Simulation summary

Crystal	Symmetry	System	Functional	Remark	Result
CuSiO3 (copper metasilicate)	Pmma	substitutional silver on the copper site (AgCu), substituted fraction x = 1/8	HSE06	not the ground state	calculated gap between filled and empty levels 2.683 eV; net spin moment of the cell 6 μB; largest spin moment on one atom 0.780 μB
K2AgVSe4	Fddd	(100) surface, 4.4 Å film	HSE06	-	magnetic moment 0.25 μB per atom
ThCu2P2	P-3m1	(11-20) surface plane, thickness t = 4.0 Å	HSE06	-	electron affinity 2.65 eV
In5AsSb4	Imm2	(010) surface, 11.4 Å film	r2SCAN+rVV10	doubtful: it includes the strain energy of another functional's geometry	surface energy 0.58 J/m²
HfZr2TiN4	P4mm	(1 1 0) surface plane, thickness t = 11.2 Å	r2SCAN	-	work function 2.22 eV
TiNb2Co4Ge4	Imm2	-	MACE-MPA-0 (machine-learned potential)	-	shear modulus (Hill average) 86.50 GPa; Young's modulus (Hill average) 226.9 GPa; highest zone-centre vibration of the computed cell 323.4 cm⁻¹; energy of mixing from Ti3Co4Ge4 and Nb3Co4Ge4 in the Immm structure -2.873 meV/atom; Poisson's ratio (Hill average) 0.311; longitudinal speed of sound in a polycrystal 6.205 km/s
BaAgF6	R-3m	-	SevenNet-0 (machine-learned potential)	-	shear modulus (Hill average) 13.46 GPa; Young's modulus (Hill average) 37.11 GPa; elastic constant C11 70.22 GPa; elastic constant C12 39.67 GPa; elastic constant C13 34.80 GPa; elastic constant C33 102.1 GPa
PtAuCuIn	I-4m2	-	HSE06	doubtful: it includes the strain energy of another functional's geometry	formation energy -0.33 eV per atom
Mg2VO3	Immm	neutral magnesium vacancy defect (Va_Mg), 48-atom supercell	HSE06	-	net spin moment of the cell 0.000 μB; largest spin moment on one atom 2.355 μB
La3Al3Si	Imm2	(0 1 0) surface plane, thickness t = 11.0 Å	PBEsol	-	surface energy 1.20 J/m²
Zr2Te	C2/m	(1 0 0) surface plane, thickness t = 7.6 Å	r2SCAN+D3(BJ)	-	work function 4.01 eV
Cs3Ag3P2	R-3m	-	PBEsol	doubtful	electron effective mass 0.31 electron masses